Calculated properties

r2SCAN+rVV10 predicts that the etch step (*O)3Si(OH) + HF(g) → (*O)2SiF(OH) + *OH (HF breaking the Si-O back bond) on hydroxylated α-cristobalite SiO₂(101) surface with a single-silanol density of 4.9 OH/nm² (A = 1.63 nm² per surface cell) has a silicon-fluorine distance in the transition-state geometry, for the bond that forms of 1.97 Å, an oxygen-hydrogen distance in the transition-state geometry, for the bond that forms of 1.11 Å, a fluorine-hydrogen distance in the transition-state geometry, for the bond that breaks of 1.26 Å, a silicon-oxygen distance in the transition-state geometry, for the bond that breaks of 1.76 Å and a lower-bound estimate of the imaginary harmonic frequency at the transition state of 535 cm-1.
r2SCAN+rVV10 predicts that the etch step (*Si)2(*SiCl)Si• + C2F6(g) → (*Si)2(*SiCl)SiF + CF3(CF2)(g) (the dangling bond taking F from C2F6) on silicon (100)-(2×1) with a single chlorine on each dimer atom (A = 1.18 nm² per surface cell) has a silicon-fluorine distance in the transition-state geometry, for the bond that forms of 1.99 Å, a fluorine-carbon distance in the transition-state geometry, for the bond that breaks of 1.70 Å and a lower-bound estimate of the imaginary harmonic frequency at the transition state of 679 cm-1.